DFT results

At the PBE level, TiWO₄ (titanium tungsten oxide) (P-42₁m, #113) (superlattice period 2 + 2) shows a mass per unit volume of 7.337 g/cm^3, an average nearest-neighbour interatomic distance of 1.981 Å, a lattice constant a of 4.801 Å, a lattice parameter c of 5.807 Å, a mean Ti–neighbor distance (6 nearest neighbors) of 2.036 Å and a mean W–neighbor distance (6 nearest neighbors) of 1.988 Å.
When Mo (Im-3m) is measured, the density is 10220 kg/m³ (>99% pure) and a = 3.147 Å (bcc, high-purity compact metal). According to PBEsol, Mo (Im-3m) has a mass per unit volume of 10.38 g/cm^3, an average nearest-neighbour interatomic distance of 2.712 Å, a lattice constant a of 3.131 Å and a mean Mo–neighbor distance (8 nearest neighbors) of 2.712 Å.
According to PBEsol, ScGaO₃ (scandium gallium oxide) (R3c, #161) has a mass per unit volume of 5.088 g/cm^3, an average nearest-neighbour interatomic distance of 1.960 Å, a lattice constant a of 5.173 Å, a lattice parameter c of 13.75 Å and a mean Sc–neighbor distance (6 nearest neighbors) of 2.114 Å.
According to PBEsol, Co2NiPdGeSi3 (Pm) (2 + 2 superlattice) has a mass per unit volume of 7.250 g/cm^3, an average nearest-neighbour interatomic distance of 2.293 Å, a lattice constant a of 5.930 Å, a b of 3.214 Å, a lattice parameter c of 10.57 Å and a β (conventional cell) of 90.19 degrees.
According to PBEsol, intermetallic AlW₂ (Fmmm, #69) has a mass per unit volume of 14.26 g/cm^3, an average nearest-neighbour interatomic distance of 2.677 Å, a lattice constant a of 3.151 Å, a b of 4.474 Å, a lattice parameter c of 13.04 Å and a mean Al–neighbor distance (8 nearest neighbors) of 2.706 Å.
According to PBE, ordered Sn₀.₅Si₀.₂₅Ge₀.₂₅C (P3m1, #156) (superlattice period 3 + 3) has a mass per unit volume of 5.793 g/cm^3, an average nearest-neighbour interatomic distance of 2.005 Å, a lattice constant a of 3.385 Å, a lattice parameter c of 33.46 Å, a mean Si–neighbor distance (4 nearest neighbors) of 1.996 Å and a mean Ge–neighbor distance (4 nearest neighbors) of 2.037 Å.
At the PBEsol level, AlInPBr (Pm, #6) (superlattice period 4 + 4) shows a mass per unit volume of 4.221 g/cm^3, an average nearest-neighbour interatomic distance of 2.505 Å, a lattice constant a of 4.651 Å, a b of 3.969 Å, a lattice parameter c of 21.54 Å and a β (conventional cell) of 90.21 degrees.
At the r²SCAN level, La2Br3Cl3 (P-6) (3 + 3 superlattice) shows a mass per unit volume of 4.421 g/cm^3, an average nearest-neighbour interatomic distance of 2.993 Å, a lattice constant a of 7.795 Å, a lattice parameter c of 13.36 Å, a mean Br–neighbor distance (3 nearest neighbors) of 3.115 Å and a mean Cl–neighbor distance (3 nearest neighbors) of 2.981 Å.
At the r²SCAN level, Ga₄PAsBiSb (Cm, #8) (superlattice period 2 + 2) shows a mass per unit volume of 5.760 g/cm^3, an average nearest-neighbour interatomic distance of 2.474 Å, a lattice constant a of 13.89 Å, a b of 4.169 Å, a lattice parameter c of 14.47 Å and a β (conventional cell) of 99.96 degrees.
According to PBEsol, SnPbSSe (P3m1, #156) (superlattice period 3 + 3) has a mass per unit volume of 6.757 g/cm^3, an average nearest-neighbour interatomic distance of 2.857 Å, a lattice constant a of 4.074 Å, a lattice parameter c of 22.41 Å, a mean Pb–neighbor distance (6 nearest neighbors) of 3.036 Å and a mean Sn–neighbor distance (6 nearest neighbors) of 2.985 Å.
At the PBEsol level, hafnium germanate (HfGeO₄) (Cmmm, #65) shows a mass per unit volume of 7.983 g/cm^3, an average nearest-neighbour interatomic distance of 1.937 Å, a lattice constant a of 6.500 Å, a b of 6.627 Å, a lattice parameter c of 3.043 Å and a mean Ge–neighbor distance (6 nearest neighbors) of 1.933 Å.
At the r²SCAN level, ordered Hg₀.₅Zn₀.₅Se₀.₅Te₀.₂₅S₀.₂₅ (P3m1, #156) (superlattice period 1 + 1) shows a mass per unit volume of 6.649 g/cm^3, an average nearest-neighbour interatomic distance of 2.509 Å, a lattice constant a of 4.189 Å, a lattice parameter c of 13.96 Å, a mean Te–neighbor distance (4 nearest neighbors) of 2.740 Å and a mean S–neighbor distance (4 nearest neighbors) of 2.516 Å.
According to PBE, Ba2ZrPbO6 (P4/mmm) (1 + 1 superlattice) has a mass per unit volume of 7.082 g/cm^3, an average nearest-neighbour interatomic distance of 2.298 Å, a lattice constant a of 4.287 Å, a lattice parameter c of 8.536 Å, a mean Zr–neighbor distance (6 nearest neighbors) of 2.122 Å and a mean Pb–neighbor distance (6 nearest neighbors) of 2.159 Å.
At the PBE level, intermetallic Be₄CuMg (F-43m, #216) shows a mass per unit volume of 3.367 g/cm^3, an average nearest-neighbour interatomic distance of 2.322 Å, a lattice constant a of 6.253 Å and a mean Mg–neighbor distance (16 nearest neighbors) of 2.623 Å.
At the r2SCAN+D3(BJ) level, SbTaC₂ (P6₃mc, #186) shows a mass per unit volume of 7.356 g/cm^3, an average nearest-neighbour interatomic distance of 2.096 Å, a lattice constant a of 3.378 Å, a lattice parameter c of 14.93 Å and a mean Ta–neighbor distance (4 nearest neighbors) of 2.047 Å.
At the PBE+D3(BJ) level, TlAlSeTe (R3m) shows a mass per unit volume of 6.148 g/cm^3, an average nearest-neighbour interatomic distance of 2.642 Å, a lattice constant a of 4.054 Å, a lattice parameter c of 24.93 Å and a mean Al–neighbor distance (4 nearest neighbors) of 2.559 Å.
According to PBEsol, ordered Si₀.₅Ge₀.₅ (Pmma, #51) (superlattice period 2 + 2) has a mass per unit volume of 3.929 g/cm^3, an average nearest-neighbour interatomic distance of 2.383 Å, a lattice constant a of 3.920 Å, a b of 3.925 Å, a lattice parameter c of 5.534 Å and a mean Si–neighbor distance (4 nearest neighbors) of 2.383 Å.
According to PBEsol, SnPbGe2P2As2 (Cm) (2 + 2 superlattice) has a mass per unit volume of 6.654 g/cm^3, an average nearest-neighbour interatomic distance of 2.555 Å, a lattice constant a of 7.040 Å, a b of 3.749 Å, a lattice parameter c of 25.93 Å and a β (conventional cell) of 95.08 degrees.
At the PBEsol level, ordered Al₀.₂₅In₀.₂₅Ga₀.₅Sb (P3m1, #156) (superlattice period 1 + 1) shows a mass per unit volume of 5.274 g/cm^3, an average nearest-neighbour interatomic distance of 2.677 Å, a lattice constant a of 4.390 Å, a lattice parameter c of 14.49 Å, a mean In–neighbor distance (4 nearest neighbors) of 2.772 Å and a mean Al–neighbor distance (4 nearest neighbors) of 2.682 Å.
According to PBEsol, CoPtNi (P3m1) has a mass per unit volume of 14.06 g/cm^3, an average nearest-neighbour interatomic distance of 2.485 Å, a lattice constant a of 2.623 Å, a lattice parameter c of 6.199 Å and a mean Pt–neighbor distance (12 nearest neighbors) of 2.630 Å.
At the PBE level, Cd₂BiCl (cadmium bismuth chloride) (P-6m2, #187) shows a mass per unit volume of 5.856 g/cm^3, an average nearest-neighbour interatomic distance of 2.916 Å, a lattice constant a of 5.051 Å, a lattice parameter c of 6.023 Å and a mean Bi–neighbor distance (4 nearest neighbors) of 2.940 Å.
According to PBEsol, Ta₄NbVN₆ (tantalum niobium vanadium nitride) (P-6, #174) (superlattice period 1 + 1) has a mass per unit volume of 12.11 g/cm^3, an average nearest-neighbour interatomic distance of 2.058 Å, a lattice constant a of 5.137 Å, a lattice parameter c of 5.707 Å, a mean Nb–neighbor distance (6 nearest neighbors) of 2.142 Å and a mean V–neighbor distance (6 nearest neighbors) of 2.105 Å.
At the PBEsol level, intermetallic ScAg₂Mg (Fm-3m, #225) shows a mass per unit volume of 6.427 g/cm^3, an average nearest-neighbour interatomic distance of 2.881 Å, a lattice constant a of 6.654 Å and a mean Mg–neighbor distance (8 nearest neighbors) of 2.881 Å.
At the PBE level, intermetallic AlAg (P4/mmm, #123) (superlattice period 1 + 1) shows a mass per unit volume of 6.588 g/cm^3, an average nearest-neighbour interatomic distance of 2.880 Å, a lattice constant a of 2.898 Å, a lattice parameter c of 4.046 Å, a mean Al–neighbor distance (12 nearest neighbors) of 2.886 Å and a mean Ag–neighbor distance (12 nearest neighbors) of 2.886 Å.
According to PBE, intermetallic FeRuCo₃Ni₃ (P-4m2, #115) (superlattice period 1 + 1) has a mass per unit volume of 9.262 g/cm^3, an average nearest-neighbour interatomic distance of 2.505 Å, a lattice constant a of 3.600 Å, a lattice parameter c of 7.051 Å, a mean Fe–neighbor distance (12 nearest neighbors) of 2.514 Å and a mean Ru–neighbor distance (12 nearest neighbors) of 2.543 Å.
When SrZrO3 (Pm-3m) is measured, the density is 5.48 g/cm³ (cubic perovskite, pycnometry) and a = 4.154 Å (cubic perovskite, high-temperature phase, stable above 1360 K). At the PBEsol level, cubic SZO shows a mass per unit volume of 5.346 g/cm^3, an average nearest-neighbour interatomic distance of 2.236 Å, a lattice constant a of 4.130 Å and a mean Zr–neighbor distance (6 nearest neighbors) of 2.065 Å.
According to PBE, BaSrZrSnO6 (Pmmm) (1 + 1 superlattice) has a mass per unit volume of 6.052 g/cm^3, an average nearest-neighbour interatomic distance of 2.254 Å, a lattice constant a of 4.194 Å, a b of 5.886 Å, a lattice parameter c of 5.900 Å and a mean Ba–neighbor distance (12 nearest neighbors) of 2.966 Å.
At the PBEsol level, ordered In₀.₅Al₀.₅Sb₀.₂₅As₀.₂₅P₀.₅ (Pmm2, #25) (superlattice period 1 + 1) shows a mass per unit volume of 4.436 g/cm^3, an average nearest-neighbour interatomic distance of 2.484 Å, a lattice constant a of 4.134 Å, a b of 8.366 Å, a lattice parameter c of 5.869 Å and a mean As–neighbor distance (4 nearest neighbors) of 2.530 Å.
According to PBEsol, ZrTi₂VGe₄ (zirconium titanium vanadium germanide) (Pmmm, #47) has a mass per unit volume of 6.889 g/cm^3, an average nearest-neighbour interatomic distance of 2.598 Å, a lattice constant a of 3.671 Å, a b of 4.606 Å, a lattice parameter c of 7.532 Å and a mean Ge–neighbor distance (12 nearest neighbors) of 2.850 Å.
As measured, GdScO3 (perovskite, Pnma) has a density of 6.638 g/cm³ (from unit-cell volume). At the PBE level, gadolinium scandate (GdScO₃) (P3m1, #156) (superlattice period 3 + 3) shows a mass per unit volume of 6.468 g/cm^3, an average nearest-neighbour interatomic distance of 2.213 Å, a lattice constant a of 3.586 Å, a lattice parameter c of 17.30 Å, a mean Gd–neighbor distance (7 nearest neighbors) of 2.390 Å and a mean Sc–neighbor distance (7 nearest neighbors) of 2.278 Å.
At the PBEsol level, intermetallic TiRuPtCu (Pmmm, #47) shows a mass per unit volume of 12.51 g/cm^3, an average nearest-neighbour interatomic distance of 2.602 Å, a lattice constant a of 3.524 Å, a b of 3.830 Å, a lattice parameter c of 4.010 Å and a mean Ru–neighbor distance (12 nearest neighbors) of 2.681 Å.
At the PBE level, ordered In₀.₅Al₀.₅Sb (R3m, #160) shows a mass per unit volume of 4.815 g/cm^3, an average nearest-neighbour interatomic distance of 2.740 Å, a lattice constant a of 4.545 Å, a lattice parameter c of 22.28 Å and a mean Al–neighbor distance (4 nearest neighbors) of 2.736 Å.